Computed values

β-Si3N4(0001) with 6.0 OH and 6.0 NH per nm², carrying the product of O-H* + MoF6 → O-MoF5* + HF, reaction MoF5* + H2 → MoHF4* + HF, 1.50 nm² cell | r2SCAN+rVV10 (remark: the slab has a lower form) | length of the new Mo-H bond in the product: 1.66 Å